Computed values

Calculations on bulk SiGe (F-43m) in which Zn substitutes for 6.25% of the Ge (N_Zn = 1.5×10²¹ cm⁻³) (ordered alloy, periodic array of neutral dopants, at the undoped r2SCAN lattice, no spin-orbit coupling) with r2SCAN (remark: not checked against measurements) yield a dopant scattering strength for holes 0.36 eV from the band edge at scattering vector 0.80 Å⁻¹, as rms matrix element times cell volume of 160 eV Å³.
With r2SCAN, we obtain for bulk AlSb (F-43m) in which C substitutes for 6.25% of the Sb (N_C = 1.1×10²¹ cm⁻³) (periodic array of neutral dopants, at the undoped r2SCAN+rVV10 lattice, no spin-orbit coupling) (remark: not checked against measurements) a dopant scattering strength for holes 0.22 eV from the band edge at scattering vector 0.72 Å⁻¹, as rms matrix element times cell volume of 140 eV Å³.